| formula | symmetry | system | method | minimum arsenic–beryllium separation r_min [Å] | radial force constant of the shortest As–Be pair [eV/Å²] |
|---|---|---|---|---|---|
| wurtzite BeO | P63mc | interstitial As, charge +3 | hybrid DFT (HSE06) | 2.09 | 11.4 |